Simulation summary

crystal & symmetry & system & theory & remark & result \\
\hline
shorted metal-ferroelectric-metal structure of Pca2_1 HfO2(111) with Ru(0001) as top and bottom electrodes & - & 6 cation planes thick, hcp Ru strained to fit the film, abrupt single-domain model, polarization counted from cubic fluorite, with 1 O added for each outermost cation at its top interface, polarized away from the top interface, planes counted from the interface that the polarization points away from & r²SCAN+rVV10 & not checked against measurements & Fermi-level density of states of cation layer 1 0.0077 per eV per cation; Fermi-level density of states of cation layer 2 0.00040 per eV per cation; Fermi-level density of states of cation layer 3 2.9e-05 per eV per cation; Fermi-level density of states of cation layer 4 0.00026 per eV per cation; Fermi-level density of states of cation layer 5 0.0050 per eV per cation; Fermi-level density of states of cation layer 6 0.11 per eV per cation \\
cubic Ni3Si & No. 221 & sulfur in an interstitial position, ground-state configuration, S adjacent to 6 Ni and 2 Si, S2 gas as the S reservoir & r²SCAN+rVV10 on rescaled r²SCAN geometries & not checked against measurements; the small cell strains the interstitial, raising its energy & dissolution energy neglecting zero-point vibrations 3.53 eV; solution energy E_sol with r²SCAN ZPE 3.57 eV \\
amorphous Al2O3 film on amorphous InGaZn4O7 & - & Al atom (bonded to 4 O at 1.70 to 1.94 Å; 3.1 Å from the defect's centre; 0.3 Å into the amorphous InGaZn4O7 from the interface) at an O vacancy (charge +2; 1.0 Å into the amorphous InGaZn4O7 from the interface) in a stack & HSE06 ΔSCF & atoms' shifts narrowly missed their lab check; one small model of the interface; includes a wider rearrangement of the stack; the frozen core made Al's shifts 12% off in test molecules; includes this model's interface dipole & Al 2p core-level shift with respect to the mean binding energy in the interior of a-Al2O3 without the defect 0.27 eV \\
GaAs & - & boron at the gallium position paired with copper at the gallium position, q = -2 & r²SCAN & such values missed their lab check, which had only other elements; one k-point can split like atoms by about 0.3 eV & ΔE_B(Ga 2p) relative to the perfect crystal (initial state, mean of 2 atoms 3.3 Å from the defect centre) -0.49 eV; ΔE_B(Ga 2p) relative to the perfect crystal (initial state, mean of 2 atoms 3.4 Å from the defect centre) -0.49 eV; Ga 2p initial-state CLS (binding-energy scale, perfect-crystal reference) of one atom at a distance of 4.4 Å from the defect centre -0.31 eV; ΔE_B(Ga 2p) relative to the perfect crystal (initial state, mean of 2 atoms 4.5 Å from the defect centre) -0.57 eV; ΔE_B(Ga 2p) relative to the perfect crystal (initial state, mean of 2 atoms 5.2 Å from the defect centre) -0.26 eV; ΔE_B(Ga 2p) relative to the perfect crystal (initial state, mean of 2 atoms 5.3 Å from the defect centre) -0.57 eV \\